First-principles data

formula, space group, case, functional, WF [eV]
AlFe3Lu2, No. 166, (02-21) surface, r²SCAN, 3.69
Ni5Ge3, No. 15, "(010) surface, no spin", r²SCAN, 4.78
Co7Fe3, No. 12, (310) surface, r²SCAN, 4.46
Mo3Sr4O10, No. 139, (001) surface, r²SCAN, 1.65
L10 PtNi, -, (001) surface, r²SCAN, 4.24
ZrCuSn, Pnma, (013) surface, r²SCAN+rVV10, 4.26
Nb4TaC5, No. 71, (010) surface, r²SCAN, 3.61
Ti5Ga2N3, No. 166, (01-18) surface, r²SCAN, 3.43
Pb2PdK6, No. 166, (0001) surface, r²SCAN, 1.81
Mg2In5, C2/c, (51-1) surface, r²SCAN, 3.85
rhombohedral AgSbTe2, -, (10-14) surface, r²SCAN, 4.35
ZnIrTi, No. 194, (11-23) surface, r²SCAN, 4.02
anti-ThCr2Si2-type BiGd2O2, -, (101) surface, r²SCAN, 3.43
Cu2Ni, No. 164, "(0001) surface, no spin", GGA-PBEsol, 5.06
Ir2Ge3, P63/mmc, (0001) surface, r²SCAN, 4.51
PtPd2Ti2, No. 63, (100) surface, r²SCAN+rVV10, 4.84
Ca3Pd2Al9, Immm, (123) surface, r²SCAN+rVV10, 3.91
Ag4MgSc3, No. 166, (10-10) surface, r²SCAN, 3.46
RuNb4Ta4, No. 139, (210) surface, r²SCAN, 4.00
atokite (SnPd3), -, (211) surface, r²SCAN, 4.53
WTa6, No. 148, (21-31) surface, r²SCAN+rVV10, 4.94
GaInAu2, No. 11, (012) surface, r²SCAN, 4.38
PrEu2, I4/mmm, (107) surface, r²SCAN, 2.81
ReWV2, No. 225, (210) surface, r²SCAN, 4.25